## F₃OPa [No. 71]
HSE06 results
computed band-gap energy: 4.55 eV

## O₄Pb₂Te [No. 12]
DD-r2SCANH with spin-orbit coupling results
computed band-gap energy: 3.88 eV

## Ga₆H₃P₇ [No. 146]
HSE06 results
computed band-gap energy: 2.41 eV

## rubidium thorium fluoride Rb₂ThF₆ [No. 189]
PBE results
computed band-gap energy: 6.28 eV

## NaLuO2 [P4/mmm]
HSE06 results
computed band-gap energy: 2.28 eV

## ZnAl2ZrN4 [P63mc]
r2SCAN results
computed band-gap energy: 2.41 eV

## potassium yttrium cadmium oxide KYCdO₃ [No. 63]
r2SCAN+rVV10 results
computed band-gap energy: 2.41 eV

## barium promethium niobium oxide Ba₂PmNbO₆ [No. 87]
r2SCAN results
remark: 4f levels left out
computed band-gap energy: 3.56 eV